Relaxed structures from a DFT study of these cases:
- tricarbonyl(2,3-dimethylbutadiene)ruthenium adsorbed on bare WC(0001), ending in W
- the reaction Ru(dmbd)(CO)3 → Ru(dmbd)(CO)2* + CO* (Ru(dmbd)(CO)3 = tricarbonyl(2,3-dimethylbutadiene)ruthenium) on bare WC(0001), ending in W
- the reaction Ru(dmbd)(CO)3 → C9H9O3Ru* + H* (by C-H scission; Ru(dmbd)(CO)3 = tricarbonyl(2,3-dimethylbutadiene)ruthenium) on bare WC(0001), ending in W

They can include metastable forms and reference structures, such as a clean host or a free molecule. Learned potentials proposed many of the starting structures, and made any amorphous part.

A slab (C45H10O3RuW48), relaxed in r2SCAN+rVV10 with the first 36 atoms held:
107
Lattice="10.0706 0 0 -5.0353 8.7213 0 0 0 30" pbc="T T F"
W 0 0 6
W 5.035 0 6
W 2.518 1.454 6
W 7.553 1.454 6
W 0 2.907 6
W 5.035 2.907 6
W -2.518 4.361 6
W 2.518 4.361 6
W 0 5.814 6
W 5.035 5.814 6
W -2.518 7.268 6
W 2.518 7.268 6
C 1.678 0 7.416
C 6.714 0 7.416
C -0.839 1.454 7.416
C 4.196 1.454 7.416
C 1.678 2.907 7.416
C 6.714 2.907 7.416
C -0.839 4.361 7.416
C 4.196 4.361 7.416
C -3.357 5.814 7.416
C 1.678 5.814 7.416
C -0.839 7.268 7.416
C 4.196 7.268 7.416
W 0 0 8.833
W 5.035 0 8.833
W 2.518 1.454 8.833
W 7.553 1.454 8.833
W 0 2.907 8.833
W 5.035 2.907 8.833
W -2.518 4.361 8.833
W 2.518 4.361 8.833
W 0 5.814 8.833
W 5.035 5.814 8.833
W -2.518 7.268 8.833
W 2.518 7.268 8.833
C 4.197 1.454 10.248
C 6.716 0.001 10.251
C -0.837 1.457 10.257
C 1.675 2.911 10.256
C 6.717 2.909 10.257
C -0.841 4.361 10.268
C 4.195 4.362 10.252
C -3.355 5.81 10.26
C 1.674 5.814 10.258
C -0.841 7.264 10.255
C 4.197 7.267 10.25
C -3.355 8.72 10.25
W 0 0.001 11.662
W 5.034 0 11.658
W 2.517 1.457 11.658
W 7.553 1.454 11.665
W -0.002 2.908 11.682
W 5.038 2.907 11.661
W -2.516 4.36 11.687
W 2.516 4.361 11.667
W -0.001 5.812 11.683
W 5.037 5.813 11.667
W -2.516 7.267 11.666
W 2.517 7.266 11.663
C 6.717 0.005 13.079
C 4.196 1.456 13.083
C 9.224 1.452 13.121
C 1.693 2.916 13.104
C 6.707 2.886 13.108
C 4.185 4.361 13.086
C -3.354 5.819 13.135
C 1.678 5.805 13.128
C -0.854 7.284 13.098
C 4.193 7.266 13.084
C -3.351 8.717 13.077
C -0.836 4.358 13.159
W 5.044 0.007 14.43
W 2.518 1.445 14.429
W 5.014 2.914 14.435
W 4.996 5.8 14.443
W 2.526 7.306 14.436
W -5.005 8.696 14.432
W 7.532 1.43 14.507
W 0.025 2.847 14.508
W 2.548 4.343 14.517
W 7.509 4.358 14.532
W 0.035 5.857 14.508
W -2.509 7.328 14.51
C 8.409 2.67 16.1
C 1.024 4.667 16.114
C -2.179 5.782 16.093
O 7.819 1.699 16.648
O -2.528 6.878 16.617
O 2.157 4.534 16.653
Ru -0.843 4.362 16.758
H 0.206 2.106 18.18
H -0.587 6.874 18.151
C 0.091 3.17 18.361
C -0.355 5.835 18.354
H 1.007 3.685 18.618
H 0.679 5.627 18.601
C -1.408 5.015 18.848
H 6.868 2.839 18.895
C -1.176 3.606 18.854
H 6.499 5.029 18.888
H -2.814 6.624 18.994
H 8.123 1.627 19.136
C 7.845 2.656 19.342
C -2.721 5.583 19.287
H 7.745 2.779 20.425
H -2.776 5.526 20.38

A slab (C45H10O3RuW48), relaxed in r2SCAN+rVV10 with the first 36 atoms held:
107
Lattice="10.0706 0 0 -5.0353 8.7213 0 0 0 30" pbc="T T F"
W 0 0 6
W 5.035 0 6
W 2.518 1.454 6
W 7.553 1.454 6
W 0 2.907 6
W 5.035 2.907 6
W -2.518 4.361 6
W 2.518 4.361 6
W 0 5.814 6
W 5.035 5.814 6
W -2.518 7.268 6
W 2.518 7.268 6
C 1.678 0 7.416
C 6.714 0 7.416
C -0.839 1.454 7.416
C 4.196 1.454 7.416
C 1.678 2.907 7.416
C 6.714 2.907 7.416
C -0.839 4.361 7.416
C 4.196 4.361 7.416
C -3.357 5.814 7.416
C 1.678 5.814 7.416
C -0.839 7.268 7.416
C 4.196 7.268 7.416
W 0 0 8.833
W 5.035 0 8.833
W 2.518 1.454 8.833
W 7.553 1.454 8.833
W 0 2.907 8.833
W 5.035 2.907 8.833
W -2.518 4.361 8.833
W 2.518 4.361 8.833
W 0 5.814 8.833
W 5.035 5.814 8.833
W -2.518 7.268 8.833
W 2.518 7.268 8.833
C 1.68 0 10.247
C 6.715 0.001 10.246
C 9.23 1.452 10.246
C 1.679 2.908 10.246
C 1.678 5.812 10.246
C -0.841 7.269 10.247
C 4.199 1.459 10.253
C 6.711 2.91 10.261
C -0.846 4.361 10.252
C 4.2 4.361 10.261
C 6.712 5.811 10.26
C 4.199 7.262 10.252
W 0.001 0 11.659
W 5.036 0.001 11.66
W 2.518 1.455 11.66
W 7.551 1.457 11.664
W -0.001 2.907 11.659
W 5.036 2.908 11.696
W 2.521 4.361 11.664
W 7.551 4.36 11.694
W -0.001 5.815 11.66
W 5.035 5.812 11.694
W -2.519 7.265 11.665
W 2.518 7.268 11.659
C 6.718 0.011 13.081
C 4.192 1.446 13.087
C 9.221 1.457 13.081
C 1.686 2.917 13.081
C 6.719 2.9 13.135
C -0.828 4.361 13.082
C 4.187 4.362 13.135
C -3.353 5.822 13.138
C 1.687 5.807 13.082
C -0.852 7.266 13.083
C 4.191 7.278 13.082
C -3.353 8.71 13.083
W -0.002 0.02 14.426
W 2.499 1.438 14.427
W 0.022 2.901 14.425
W 0.018 5.823 14.426
W 2.501 7.283 14.425
W -0.004 8.697 14.428
W 7.573 1.43 14.514
W -2.426 4.362 14.533
W 2.486 4.367 14.513
W 4.992 5.895 14.532
W -2.501 7.297 14.519
W 4.985 2.82 14.558
C 6.732 2.73 16.023
C 4.031 4.276 16.029
C -3.282 5.956 16.046
O 7.406 1.771 16.573
O 2.864 4.388 16.576
O -2.696 6.963 16.594
Ru 5.878 4.368 16.757
H -1.761 3.748 18.17
H 4.109 6.144 18.175
C 7.413 4.326 18.364
C 5.063 5.667 18.367
H -2.493 5.365 18.616
H 5.875 6.337 18.618
H 5.577 1.562 18.795
H 3.633 2.668 18.818
C 6.274 3.612 18.831
C 5.031 4.322 18.833
H 7.314 1.751 19.039
H 2.898 4.259 19.023
C 6.342 2.18 19.265
C 3.764 3.652 19.268
H 6.184 2.137 20.347
H 3.8 3.517 20.355

A slab (C45H10O3RuW48), relaxed in r2SCAN+rVV10 with the first 36 atoms held:
107
Lattice="10.0706 0 0 -5.0353 8.7213 0 0 0 30" pbc="T T F"
W 0 0 6
W 5.035 0 6
W 2.518 1.454 6
W 7.553 1.454 6
W 0 2.907 6
W 5.035 2.907 6
W -2.518 4.361 6
W 2.518 4.361 6
W 0 5.814 6
W 5.035 5.814 6
W -2.518 7.268 6
W 2.518 7.268 6
C 1.678 0 7.416
C 6.714 0 7.416
C -0.839 1.454 7.416
C 4.196 1.454 7.416
C 1.678 2.907 7.416
C 6.714 2.907 7.416
C -0.839 4.361 7.416
C 4.196 4.361 7.416
C -3.357 5.814 7.416
C 1.678 5.814 7.416
C -0.839 7.268 7.416
C 4.196 7.268 7.416
W 0 0 8.833
W 5.035 0 8.833
W 2.518 1.454 8.833
W 7.553 1.454 8.833
W 0 2.907 8.833
W 5.035 2.907 8.833
W -2.518 4.361 8.833
W 2.518 4.361 8.833
W 0 5.814 8.833
W 5.035 5.814 8.833
W -2.518 7.268 8.833
W 2.518 7.268 8.833
C 4.196 1.454 10.248
C 6.718 -0.001 10.256
C -0.837 1.45 10.258
C 1.678 2.909 10.251
C 6.715 2.907 10.252
C -0.84 4.361 10.25
C 4.195 4.364 10.257
C 1.681 5.818 10.257
C 6.709 5.814 10.26
C -0.842 7.268 10.25
C 4.197 7.267 10.268
C -3.359 8.718 10.255
W 5.038 0.001 11.658
W 2.517 1.453 11.658
W 7.553 1.452 11.667
W -0.001 2.905 11.664
W 5.034 2.91 11.661
W 2.518 4.361 11.665
W 7.551 4.362 11.667
W 0 5.815 11.662
W 5.034 5.815 11.687
W -2.519 7.269 11.666
W 2.519 7.267 11.682
W 5.034 8.719 11.683
C 6.713 0.018 13.103
C 9.222 1.449 13.129
C 4.197 1.455 13.083
C 1.68 2.913 13.079
C 6.719 2.898 13.085
C 4.18 4.344 13.106
C -0.84 4.358 13.084
C -3.355 5.819 13.136
C 1.681 5.808 13.122
C -0.846 7.27 13.078
C -3.336 8.717 13.098
C 4.192 7.268 13.158
W 2.52 1.465 14.43
W 0.029 2.934 14.437
W 5.05 2.894 14.434
W 7.56 4.32 14.444
W -0.038 5.827 14.432
W -0.007 8.718 14.429
W 0.019 0.051 14.508
W 7.519 1.471 14.516
W 2.51 4.329 14.507
W 5.056 5.775 14.531
W -2.47 7.304 14.51
W 2.454 7.26 14.508
C 8.58 0.329 16.115
C 3.122 5.727 16.099
C 6.091 6.817 16.094
O 2.592 4.721 16.647
O -2.855 7.061 16.617
O 7.892 1.24 16.65
Ru 4.194 7.272 16.759
H 1.71 7.084 18.175
H -3.814 8.72 18.157
C 2.694 7.502 18.358
C -4.835 8.414 18.358
H 9.584 0.492 18.606
H 2.695 8.554 18.613
C 5.034 7.094 18.85
H 4.009 4.466 18.902
H 6.091 5.207 18.902
C 3.691 6.61 18.854
H -2.947 6.643 18.974
H 2.337 4.972 19.132
C 3.371 5.231 19.343
C 6.171 6.224 19.287
H 3.521 5.207 20.427
H 6.164 6.165 20.38

A slab (C45H10O3RuW48), relaxed in r2SCAN+rVV10 with the first 36 atoms held:
107
Lattice="10.0706 0 0 -5.0353 8.7213 0 0 0 30" pbc="T T F"
W 0 0 6
W 5.035 0 6
W 2.518 1.454 6
W 7.553 1.454 6
W 0 2.907 6
W 5.035 2.907 6
W -2.518 4.361 6
W 2.518 4.361 6
W 0 5.814 6
W 5.035 5.814 6
W -2.518 7.268 6
W 2.518 7.268 6
C 1.678 0 7.416
C 6.714 0 7.416
C -0.839 1.454 7.416
C 4.196 1.454 7.416
C 1.678 2.907 7.416
C 6.714 2.907 7.416
C -0.839 4.361 7.416
C 4.196 4.361 7.416
C -3.357 5.814 7.416
C 1.678 5.814 7.416
C -0.839 7.268 7.416
C 4.196 7.268 7.416
W 0 0 8.833
W 5.035 0 8.833
W 2.518 1.454 8.833
W 7.553 1.454 8.833
W 0 2.907 8.833
W 5.035 2.907 8.833
W -2.518 4.361 8.833
W 2.518 4.361 8.833
W 0 5.814 8.833
W 5.035 5.814 8.833
W -2.518 7.268 8.833
W 2.518 7.268 8.833
C 6.712 0.001 10.247
C 4.197 1.454 10.249
C 6.716 2.91 10.248
C 1.676 5.811 10.249
C 1.681 -0.001 10.255
C -0.838 1.458 10.255
C 1.676 2.908 10.257
C -0.838 4.356 10.253
C 4.195 4.363 10.252
C -3.354 5.817 10.256
C -0.844 7.266 10.253
C 4.195 7.262 10.25
W 5.037 0.001 11.664
W 2.522 1.454 11.675
W 7.55 1.456 11.66
W 0.002 2.908 11.684
W 5.042 2.913 11.663
W -2.516 4.362 11.673
W 2.518 4.362 11.672
W -0.002 5.809 11.668
W 5.034 5.809 11.669
W -2.522 7.275 11.683
W 2.512 7.262 11.661
W 5.03 8.715 11.659
C 1.666 0.017 13.118
C 6.72 0.016 13.089
C 9.208 1.449 13.09
C 4.229 1.465 13.069
C 1.697 2.906 13.118
C 6.731 2.898 13.095
C -0.836 4.357 13.094
C 4.192 4.377 13.107
C -3.365 5.829 13.126
C 1.675 5.793 13.095
C 4.176 7.22 13.072
C -0.834 7.27 13.097
W 5.045 0.001 14.439
W 5.076 2.93 14.435
W -2.495 4.373 14.448
W -0.038 5.831 14.445
W 2.451 7.243 14.429
W 4.89 8.677 14.423
W 7.552 1.448 14.527
W 2.624 1.508 14.473
W 2.539 4.366 14.522
W 5.048 5.822 14.522
W -2.529 7.302 14.507
W -0.008 2.929 14.561
C 9.232 1.366 15.947
C 1.658 2.939 15.91
C -4.233 7.367 16.054
Ru 1.108 0.703 16.532
O 8.123 1.398 16.615
O 2.265 3.769 16.666
O 5.32 6.43 16.708
H 3.968 0.484 17.414
C 3.015 0.868 17.755
H -1.632 6.993 17.939
H 3.013 1.926 17.985
C 0.504 1.725 18.391
C -2.889 8.666 18.384
H -0.533 2.031 18.468
H 1.231 2.521 18.502
H -3.223 6.528 18.56
C -2.428 7.266 18.636
C 0.813 0.383 18.712
H 4.883 7.174 18.901
H 3.813 8.574 19.04
C 4.806 8.191 19.277
H -2.014 7.22 19.648
H 4.902 8.164 20.367

A slab (C45H10O3RuW48), relaxed in r2SCAN+rVV10 with the first 36 atoms held:
107
Lattice="10.0706 0 0 -5.0353 8.7213 0 0 0 30" pbc="T T F"
W 0 0 6
W 5.035 0 6
W 2.518 1.454 6
W 7.553 1.454 6
W 0 2.907 6
W 5.035 2.907 6
W -2.518 4.361 6
W 2.518 4.361 6
W 0 5.814 6
W 5.035 5.814 6
W -2.518 7.268 6
W 2.518 7.268 6
C 1.678 0 7.416
C 6.714 0 7.416
C -0.839 1.454 7.416
C 4.196 1.454 7.416
C 1.678 2.907 7.416
C 6.714 2.907 7.416
C -0.839 4.361 7.416
C 4.196 4.361 7.416
C -3.357 5.814 7.416
C 1.678 5.814 7.416
C -0.839 7.268 7.416
C 4.196 7.268 7.416
W 0 0 8.833
W 5.035 0 8.833
W 2.518 1.454 8.833
W 7.553 1.454 8.833
W 0 2.907 8.833
W 5.035 2.907 8.833
W -2.518 4.361 8.833
W 2.518 4.361 8.833
W 0 5.814 8.833
W 5.035 5.814 8.833
W -2.518 7.268 8.833
W 2.518 7.268 8.833
C 4.196 1.455 10.246
C 4.196 4.36 10.246
C 1.677 5.816 10.246
C -0.839 7.267 10.246
C 4.198 7.269 10.247
C -3.358 8.72 10.247
C 6.717 0.006 10.252
C -0.841 1.457 10.261
C 1.672 2.907 10.252
C 6.717 2.908 10.261
C -0.841 4.358 10.261
C -3.354 5.809 10.252
W -0.002 0.003 11.666
W 5.035 0 11.659
W 2.517 1.453 11.66
W 7.553 1.456 11.694
W -0.002 2.908 11.694
W 5.039 2.907 11.664
W -2.517 4.36 11.696
W 2.517 4.361 11.659
W -0.002 5.811 11.664
W 5.036 5.813 11.66
W -2.517 7.267 11.66
W 2.519 7.269 11.66
C 1.666 0.002 13.083
C -0.835 1.446 13.139
C 4.204 1.461 13.081
C 1.69 2.907 13.082
C 6.704 2.906 13.134
C -0.833 4.368 13.135
C 4.204 4.352 13.081
C -3.361 5.822 13.087
C 1.668 5.811 13.081
C -0.835 7.257 13.081
C 4.2 7.28 13.083
C 1.672 8.711 13.082
W 2.536 1.445 14.426
W 2.539 4.368 14.425
W 5.016 5.83 14.428
W 2.516 7.248 14.426
W -2.521 7.293 14.428
W -0.017 8.706 14.425
W 7.508 1.373 14.533
W 0.093 2.906 14.533
W 5.004 2.902 14.513
W 0.02 5.838 14.513
W -5.019 8.693 14.52
W -2.568 4.448 14.557
C 9.309 1.314 16.047
C 6.551 2.984 16.023
C -0.821 4.538 16.023
O 9.892 0.306 16.595
O 5.382 2.878 16.572
O -0.146 5.498 16.573
Ru -1.675 2.901 16.756
H 6.628 1.125 18.174
H 0.753 3.528 18.171
C 7.581 1.604 18.367
C -0.142 2.949 18.366
H 8.394 0.936 18.622
H 0.023 1.909 18.62
C 7.544 2.95 18.83
C -1.284 3.661 18.83
H 6.152 4.608 18.827
H -1.995 5.707 18.804
H 5.41 3.015 18.997
H -0.252 5.529 19.016
C 6.275 3.616 19.262
C -1.217 5.094 19.26
H -1.355 5.137 20.346
H 6.298 3.732 20.351

A slab (C45H10O3RuW48), relaxed in r2SCAN+rVV10 with the first 36 atoms held:
107
Lattice="10.0706 0 0 -5.0353 8.7213 0 0 0 30" pbc="T T F"
W 0 0 6
W 5.035 0 6
W 2.518 1.454 6
W 7.553 1.454 6
W 0 2.907 6
W 5.035 2.907 6
W -2.518 4.361 6
W 2.518 4.361 6
W 0 5.814 6
W 5.035 5.814 6
W -2.518 7.268 6
W 2.518 7.268 6
C 1.678 0 7.416
C 6.714 0 7.416
C -0.839 1.454 7.416
C 4.196 1.454 7.416
C 1.678 2.907 7.416
C 6.714 2.907 7.416
C -0.839 4.361 7.416
C 4.196 4.361 7.416
C -3.357 5.814 7.416
C 1.678 5.814 7.416
C -0.839 7.268 7.416
C 4.196 7.268 7.416
W 0 0 8.833
W 5.035 0 8.833
W 2.518 1.454 8.833
W 7.553 1.454 8.833
W 0 2.907 8.833
W 5.035 2.907 8.833
W -2.518 4.361 8.833
W 2.518 4.361 8.833
W 0 5.814 8.833
W 5.035 5.814 8.833
W -2.518 7.268 8.833
W 2.518 7.268 8.833
C -0.839 1.455 10.25
C 4.195 4.361 10.248
C 6.71 0 10.257
C 4.195 1.449 10.256
C 1.678 2.906 10.252
C 6.714 2.909 10.25
C -0.837 4.365 10.26
C -3.353 5.815 10.255
C 1.675 5.816 10.257
C -0.838 7.267 10.269
C 4.194 7.269 10.251
C -3.354 8.718 10.258
W 0.003 0 11.663
W 2.519 1.452 11.667
W 7.552 1.454 11.661
W 0 2.909 11.667
W 5.033 2.905 11.658
W -2.518 4.362 11.666
W 2.516 4.363 11.662
W 0 5.816 11.687
W 5.036 5.814 11.658
W -2.515 7.268 11.683
W 2.517 7.268 11.664
W 0 8.72 11.682
C 1.687 0.005 13.128
C -0.836 1.452 13.083
C 4.181 1.461 13.105
C 1.684 2.897 13.085
C 6.715 2.914 13.077
C -0.845 4.361 13.135
C 4.194 4.36 13.084
C 1.7 5.82 13.109
C 6.706 5.794 13.099
C 4.19 7.269 13.079
C 1.684 8.716 13.12
C -0.838 7.272 13.159
W 7.56 1.492 14.431
W 0.032 2.881 14.443
W 5.043 2.913 14.429
W 2.522 4.338 14.435
W 5.023 5.819 14.43
W 4.999 8.71 14.435
W 5.075 0.054 14.507
W 2.518 1.487 14.517
W 7.498 4.339 14.509
W 0.025 5.778 14.534
W -2.572 7.277 14.508
W 2.548 7.264 14.507
C 3.005 0.009 16.113
C -1.411 5.403 16.094
C 1.038 7.374 16.1
O -2.184 4.553 16.619
O 2.556 1.058 16.653
O 2.173 7.364 16.65
Ru -0.838 7.262 16.757
H 5.639 0.576 18.175
H -3.143 6.242 18.157
C -2.356 6.96 18.357
C -0.262 8.671 18.357
H 3.869 0.49 18.608
H -2.687 7.962 18.602
C -1.121 6.455 18.849
H -0.057 4.57 18.882
H 1.659 5.978 18.903
C -0.014 7.357 18.854
H -1.817 4.435 18.995
H 2.088 7.671 19.133
C -0.958 5.032 19.287
C 1.332 6.919 19.343
H -0.877 5.01 20.379
H 1.275 6.778 20.428

A slab (C45H10O3RuW48), relaxed in r2SCAN+rVV10 with the first 36 atoms held:
107
Lattice="10.0706 0 0 -5.0353 8.7213 0 0 0 30" pbc="T T F"
W 0 0 6
W 5.035 0 6
W 2.518 1.454 6
W 7.553 1.454 6
W 0 2.907 6
W 5.035 2.907 6
W -2.518 4.361 6
W 2.518 4.361 6
W 0 5.814 6
W 5.035 5.814 6
W -2.518 7.268 6
W 2.518 7.268 6
C 1.678 0 7.416
C 6.714 0 7.416
C -0.839 1.454 7.416
C 4.196 1.454 7.416
C 1.678 2.907 7.416
C 6.714 2.907 7.416
C -0.839 4.361 7.416
C 4.196 4.361 7.416
C -3.357 5.814 7.416
C 1.678 5.814 7.416
C -0.839 7.268 7.416
C 4.196 7.268 7.416
W 0 0 8.833
W 5.035 0 8.833
W 2.518 1.454 8.833
W 7.553 1.454 8.833
W 0 2.907 8.833
W 5.035 2.907 8.833
W -2.518 4.361 8.833
W 2.518 4.361 8.833
W 0 5.814 8.833
W 5.035 5.814 8.833
W -2.518 7.268 8.833
W 2.518 7.268 8.833
C 6.715 -0.001 10.254
C -0.839 1.457 10.258
C 4.196 1.453 10.251
C 1.677 2.91 10.258
C 6.712 2.905 10.251
C -0.838 4.358 10.252
C 4.197 4.363 10.254
C -3.357 5.814 10.253
C 1.681 5.815 10.252
C -0.841 7.266 10.251
C 4.197 7.267 10.258
C -3.355 8.72 10.256
W 2.52 1.452 11.67
W 7.55 1.454 11.668
W -0.002 2.91 11.675
W 5.034 2.91 11.665
W 2.516 4.365 11.668
W 7.554 4.356 11.664
W 0.002 5.814 11.664
W 5.036 5.812 11.673
W -2.516 7.268 11.671
W 2.516 7.267 11.67
W 0.003 8.718 11.663
W 5.034 8.719 11.673
C 1.681 0.008 13.101
C 6.721 0.004 13.108
C 4.217 1.452 13.071
C 9.21 1.457 13.113
C 1.675 2.924 13.121
C 6.718 2.889 13.103
C -0.844 4.366 13.086
C 4.175 4.367 13.11
C -3.344 5.82 13.087
C 1.677 5.812 13.106
C -0.849 7.267 13.101
C 4.18 7.264 13.109
W 5.019 0.006 14.439
W 5.06 2.896 14.44
W -2.516 4.368 14.439
W -0.026 5.817 14.433
W 10.038 0.047 14.463
W 7.525 1.433 14.529
W 2.574 1.457 14.471
W -0.017 2.95 14.503
W 2.513 4.338 14.52
W 5.033 5.815 14.508
W 2.473 7.244 14.49
W -2.528 7.263 14.472
C 1.725 2.929 16.032
C 9.11 1.04 16.14
C 3.885 6.365 16.054
Ru 1.008 1.173 16.64
O 2.244 3.938 16.621
O 8.016 1.362 16.669
O 3.045 6.85 16.782
H 3.676 0.456 17.617
C 2.785 0.956 17.972
H -2.271 7.057 17.966
H 6.059 6.829 18.158
H 2.942 1.964 18.34
C 1.728 0.141 18.457
C 0.4 2.187 18.498
H -0.589 2.631 18.535
C -3.146 7.373 18.536
H 1.215 2.864 18.719
C 0.485 0.792 18.766
H 4.291 7.728 18.874
H 8.441 0.53 18.959
C 9.362 0.027 19.248
H -2.991 7.075 19.579
H 4.359 8.707 20.342

A slab (C45H10O3RuW48), relaxed in r2SCAN+rVV10 with the first 36 atoms held:
107
Lattice="10.0706 0 0 -5.0353 8.7213 0 0 0 30" pbc="T T F"
W 0 0 6
W 5.035 0 6
W 2.518 1.454 6
W 7.553 1.454 6
W 0 2.907 6
W 5.035 2.907 6
W -2.518 4.361 6
W 2.518 4.361 6
W 0 5.814 6
W 5.035 5.814 6
W -2.518 7.268 6
W 2.518 7.268 6
C 1.678 0 7.416
C 6.714 0 7.416
C -0.839 1.454 7.416
C 4.196 1.454 7.416
C 1.678 2.907 7.416
C 6.714 2.907 7.416
C -0.839 4.361 7.416
C 4.196 4.361 7.416
C -3.357 5.814 7.416
C 1.678 5.814 7.416
C -0.839 7.268 7.416
C 4.196 7.268 7.416
W 0 0 8.833
W 5.035 0 8.833
W 2.518 1.454 8.833
W 7.553 1.454 8.833
W 0 2.907 8.833
W 5.035 2.907 8.833
W -2.518 4.361 8.833
W 2.518 4.361 8.833
W 0 5.814 8.833
W 5.035 5.814 8.833
W -2.518 7.268 8.833
W 2.518 7.268 8.833
C 1.677 5.813 10.248
C 1.678 0 10.251
C 6.715 0.006 10.257
C -0.839 1.454 10.254
C 4.201 1.457 10.254
C 1.677 2.905 10.252
C 6.713 2.909 10.266
C -0.844 4.36 10.261
C 4.197 4.359 10.257
C 6.714 5.812 10.26
C -0.839 7.27 10.252
C 4.198 7.268 10.25
W 0 0.004 11.665
W 5.036 0.003 11.667
W 2.52 1.453 11.66
W 7.555 1.458 11.68
W -0.002 2.901 11.668
W 5.039 2.91 11.684
W -2.518 4.361 11.682
W 2.518 4.357 11.659
W -0.004 5.812 11.663
W 5.037 5.817 11.666
W -2.518 7.268 11.666
W 2.521 7.265 11.655
C 1.67 0.008 13.093
C 4.203 1.444 13.101
C -0.83 1.454 13.114
C 1.666 2.899 13.087
C -0.834 4.341 13.132
C 4.198 4.373 13.117
C 1.666 5.801 13.061
C 6.697 5.827 13.118
C -0.831 7.274 13.095
C 4.208 7.27 13.078
C 1.695 8.715 13.103
C 6.713 2.9 13.152
W 2.534 1.452 14.439
W 2.462 4.352 14.429
W 0.021 5.833 14.436
W 2.52 7.21 14.443
W -2.494 7.299 14.443
W 5.031 0.012 14.467
W 7.55 1.417 14.511
W 0.025 2.882 14.518
W 4.994 2.932 14.516
W -2.483 4.387 14.512
W 5 5.848 14.511
W -5.024 8.702 14.453
H -1.685 5.861 15.489
C 1.774 8.543 15.931
C -1.501 3.201 16.157
C 5.439 4.366 16.155
H 0.691 8.443 16.316
H 4.344 8.183 16.494
O 5.043 5.476 16.623
O -0.355 3.05 16.652
Ru 6.724 3.007 16.795
C 7.533 0.489 17.005
H 4.803 1.111 17.24
C 8.965 0.111 17.297
H -0.471 0.975 17.489
C 5.481 1.574 17.945
C 6.834 1.165 18.081
H 3.979 8.17 18.17
C 7.061 4.063 18.327
H 5.002 1.98 18.828
O -2.757 4.804 19.167
C 7.5 1.271 19.429
H 8.524 1.638 19.373
H 7.524 0.284 19.903
H 6.932 1.936 20.078
